1. Sr3PdAl3Si2 (space group #189): r2SCAN average QTAIM charge of Sr 1.29 e, average QTAIM charge of Pd -1.84 e, average QTAIM charge of Al 0.55 e, average QTAIM charge of Si -1.84 e
2. Y7Pt2S2 (space group #44): r2SCAN average QTAIM charge of Y 1.39 e, average QTAIM charge of Pt -3.05 e, average QTAIM charge of S -1.68 e
3. LaMnTeO6 (space group #15): r²SCAN+U average QTAIM charge of La 2.32 e, average QTAIM charge of Mn 1.85 e, average QTAIM charge of Te 3.43 e, average QTAIM charge of O -1.27 e
4. Cr5O8 (space group C2/m): r²SCAN+U average QTAIM charge of Cr 1.89 e, average QTAIM charge of O -1.18 e
5. LaPt2P2 (space group #139): r2SCAN average QTAIM charge of La 1.70 e, average QTAIM charge of Pt -0.60 e, average QTAIM charge of P -0.25 e
6. GaPO2S2 (space group #5): r2SCAN average QTAIM charge of Ga 1.67 e, average QTAIM charge of P 2.92 e, average QTAIM charge of O -1.48 e, average QTAIM charge of S -0.82 e
7. Ta4Nb3V (space group #123): r2SCAN average QTAIM charge of Ta -0.14 e, average QTAIM charge of Nb 0.09 e, average QTAIM charge of V 0.28 e
8. C14H12N4O3 (space group #2): r²SCAN+rVV10 average QTAIM charge of C 0.48 e, average QTAIM charge of H 0.09 e, average QTAIM charge of O -1.20 e, average QTAIM charge of N -1.06 e
9. Cu6InAl (space group #25): r2SCAN average QTAIM charge of Cu -0.31 e, average QTAIM charge of In 0.40 e, average QTAIM charge of Al 1.48 e
10. EuIr2B2 (space group #70): r2SCAN average QTAIM charge of Eu 1.46 e, average QTAIM charge of Ir -0.82 e, average QTAIM charge of B 0.08 e
11. MgIrGa5 (space group P4/mmm): r2SCAN average QTAIM charge of Mg 1.63 e, average QTAIM charge of Ir -1.51 e, average QTAIM charge of Ga -0.02 e
12. BaPd4Si12 (space group Im-3): r2SCAN average QTAIM charge of Ba 1.22 e, average QTAIM charge of Pd -1.00 e, average QTAIM charge of Si 0.23 e
13. Zr5Pb3As (space group #193): r2SCAN average QTAIM charge of Zr 1.20 e, average QTAIM charge of Pb -1.51 e, average QTAIM charge of As -1.47 e
14. ZnTeO3 (space group #61): r2SCAN average QTAIM charge of Zn 1.38 e, average QTAIM charge of Te 2.36 e, average QTAIM charge of O -1.25 e
15. InIr2O6 (space group #11): r2SCAN average QTAIM charge of In 2.06 e, average QTAIM charge of Ir 1.90 e, average QTAIM charge of O -0.98 e
16. C34H22N6O14Zn4 (space group #2): r²SCAN+rVV10 average QTAIM charge of Zn 1.39 e, average QTAIM charge of C 0.43 e, average QTAIM charge of O -1.27 e, average QTAIM charge of N -1.00 e, average QTAIM charge of H 0.16 e
17. Ti3AuGa2 (space group #123): r2SCAN average QTAIM charge of Ti 1.07 e, average QTAIM charge of Au -1.21 e, average QTAIM charge of Ga -1.00 e
18. VPS4 (space group #12): r²SCAN+rVV10 average QTAIM charge of V 1.54 e, average QTAIM charge of P 1.48 e, average QTAIM charge of S -0.75 e
19. ZrMo4 (space group #87): r2SCAN average QTAIM charge of Zr 1.15 e, average QTAIM charge of Mo -0.29 e
20. PtAu3In2 (space group #12): r2SCAN average QTAIM charge of Pt -1.02 e, average QTAIM charge of Au -0.23 e, average QTAIM charge of In 0.86 e
21. C15H17Cl2NO (space group Cc): r²SCAN+rVV10 average QTAIM charge of C 0.14 e, average QTAIM charge of H 0.03 e, average QTAIM charge of O -1.12 e, average QTAIM charge of N -1.09 e, average QTAIM charge of Cl -0.23 e
22. CuZnP (space group #5): r2SCAN average QTAIM charge of Cu 0.28 e, average QTAIM charge of Zn 0.68 e, average QTAIM charge of P -0.96 e
23. BaMn2(PO4)2 (space group #142): r²SCAN+U average QTAIM charge of Ba 1.67 e, average QTAIM charge of Mn 1.58 e, average QTAIM charge of P 3.86 e, average QTAIM charge of O -1.57 e
24. AlCl3·6H2O (space group R-3c): r²SCAN+rVV10 average QTAIM charge of Al 2.62 e, average QTAIM charge of O -1.35 e, average QTAIM charge of H 0.64 e, average QTAIM charge of Cl -0.73 e